Compound, Case, Method, Remark, Result
bare copper(111), "Si(NCO)4 adsorbed on a full inhibitor layer of aniline (bound by aniline → C6H6N* + ½ H2; 5.4 per nm²), A = 1.48 nm² per cell", r²SCAN+rVV10, -, "minimum interatomic distance between Si of the adsorbed molecule and H of the inhibitor layer 2.93 angstrom; Δz of the precursor's Si from the undisturbed layer's top heavy atom, positive above it 3.7 angstrom; adsorbate net charge from Bader analysis -0.02 e"
amorphous HfO2 with 6.7 OH per nm², "reaction O-H* + HfCp(OMe)3 → O-Hf(C5H5)(OMe)2* + MeOH (HfCp(OMe)3 = (cyclopentadienyl)trimethoxohafnium) at a full inhibitor layer of aniline (bound by aniline + OH* → C6H6N* + H2O; 4.2 per nm²), 1.19 nm² cell", HSE06-D3(BJ)//r²SCAN+rVV10, "not checked against measurements; a surface atom is drawn up, over an unknown barrier; an unconfirmed saddle; one patch of a glass that a learned potential made", "apparent activation energy relative to the separated reactants 1.73 eV; activation barrier relative to the adsorbed state 2.47 eV; inhibitor-induced shift in transition-state energy (inhibited minus uninhibited surface, each at its best site) 3.66 eV"